We ran r²SCAN on Zn2Cr7SbSe2S6 (P-31m) and found that its strain at the best match to GaN(0001) that keeps its symmetry is 0.4 %, its smallest cell that fits GaN(0001) within 2% is 35 Å², its strain at the best simple match to GaN(0001) that keeps its symmetry is 0.4 % and its strain at the best simple match to GaN(0001) is 0.4 %.